First-principles data

DFT (r2SCAN) run on a-InGaZnO4 obtained at a quenching rate of 3 K ps⁻¹, Zn atom (bonded to 5 O; 3.17 Å from the defect) at interstitial H (charge +1; as a hydroxyl; nearest metals Ga at 2.3 Å, Ga at 2.4 Å, In at 2.6 Å, Ga at 3.0 Å and Ga at 3.0 Å) (remark: such values missed their lab check; a learned potential made the glass) finished: ⁶⁷Zn C_Q = -20.9 MHz, EFG asymmetry parameter η = 0.56
r2SCAN+rVV10 run on α-cristobalite SiO2(101) with 4.9 single Si-OH groups per nm², reaction O-TaCl4* + ZnEt2 → O-TaEtCl3* + ZnEtCl (ligand swap with a co-reactant; following O-H* + TaCl5 → O-TaCl4* + HCl; the grafted Ta is bonded to one O and one OH of the surface), in-plane supercell area 1.63 nm² finished: zero-point energy correction to the adsorption energy before reaction = 0.01 eV, change in the reaction energy on including ZPE, for separated reactants going to separated products = -0.03 eV